Calculated properties

- MnNi₇Sb₂As₂ (space group I4/mmm): r2SCAN + spin-orbit coupling magnetocrystalline anisotropy constant -0.12 MJ/m³, magnetocrystalline anisotropy energy -0.14 meV per magnetic atom
- SrBe₃O₄ (strontium beryllium oxide) (space group P-62c), Ga on the Be site, Wyckoff 4f, x = 1/3, y = 2/3, z = 0.57, chemical potentials most favourable to this defect: r2SCAN with HSE06 band edges formation energy with the Fermi level at midgap 0.80 eV
- rhombohedral perovskite LaAlO₃, N on the O site: r²SCAN (3+/4+) level relative to the valence band maximum 0.05 eV, (0/3+) level relative to the valence band maximum 0.42 eV, acceptor ionization energy (-/0) 1.26 eV
- BaFe₂Se₃ (barium iron selenide) (space group Pm): r2SCAN+rVV10 and PBEsol+U high-frequency relative permittivity 10.3, lattice contribution to the permittivity ε_latt 10.0, index of refraction 3.21, birefringence δ 0.881, normal-incidence reflectivity from ε_∞ 0.276, α_el 26.7 Å³ per formula unit
- Cr₃RuN (chromium ruthenium nitride) (space group Pm-3m): r²SCAN paramagnetic Curie temperature θ_p -1510 K
- HgAuUTe₃ (mercury gold uranium telluride) (space group Cmcm), 197Au Mössbauer spectrum: r2SCAN+rVV10 ΔE_Q(Au) -1.58 mm/s, electric field gradient (EFG) V_zz at gold nuclei -13.9 ×10²¹ V/m², asymmetry parameter of the electric field gradient at Au 0.69
- amorphous AsTe (atomic ratio As:Te = 12:88): r2SCAN with HSE06's shift calculated Tauc optical gap 0.694 eV
- EuOs4Sb12 (space group Im-3): r2SCAN+rVV10 electric field gradient (EFG) V_zz at osmium nuclei 13.6 ×10²¹ V/m², asymmetry parameter of the electric field gradient at Os 0.00, magnitude of e²qQ/h at the Os site 283 MHz, highest Os NQR frequency 141 MHz
- Ti-Pt-Al compound Ti₆Pt₇Al₁₆ (space group Fm-3m): r²SCAN lowest plasmon energy 17.61 eV
- La₂AuAs₂O (space group C2/m): r²SCAN electric field gradient (EFG) V_zz at gold nuclei 49.6 ×10²¹ V/m², asymmetry parameter of the electric field gradient at Au 0.29, magnitude of e²qQ/h at the Au site 657 MHz, highest Au NQR frequency 333 MHz
- V-Mo-Cr compound VMo₃Cr₄ (space group Pmmm): r2SCAN + spin-orbit coupling magnetocrystalline anisotropy constant 0.047 MJ/m³, magnetocrystalline anisotropy energy 0.0062 meV per magnetic atom
- Ni₂InO₄ (nickel indium oxide) (space group Fd-3m): r2SCAN+U R at λ = 450 nm 10 %, R at λ = 550 nm 7 %, R at λ = 633 nm 33 %, R at λ = 650 nm 51 %